Calculated properties

| formula | system | method | remark | result |
|---|---|---|---|---|
| amorphous multicomponent oxide with In, Ga and Zn cations in a mole ratio of 10:1:1 | O atom (bonded to 3 In; 2.93 Å from the defect) at interstitial H (charge -1; as a hydroxyl; nearest metals In at 2.6 Å, Zn at 2.6 Å, In at 2.7 Å, In at 2.8 Å and Zn at 2.9 Å) | r²SCAN | such values missed their lab check; a learned potential made the glass; it may ionize in a larger cell; metals trap two of the electrons, and in HSE06 such forms are almost never as stable as charge +1; the sign means little, as η is near 1 | NQCC C_Q for ¹⁷O 3.18 MHz; electric field gradient asymmetry parameter 0.91 |
| amorphous In-Zn oxide (In:Zn = 1:1) | O atom (bonded to 4 In; 2.70 Å from the defect) at interstitial H (charge -1; as a hydroxyl; nearest metals Zn at 2.5 Å, In at 2.6 Å, In at 2.7 Å, Zn at 2.8 Å and In at 2.8 Å) | LAK on r²SCAN geometries | such values missed their lab check; a learned potential made the glass; it may ionize in a larger cell; metals trap two of the electrons, and in HSE06 such forms are almost never as stable as charge +1; includes a lasting rearrangement of the glass | NQCC C_Q for ¹⁷O -2.84 MHz |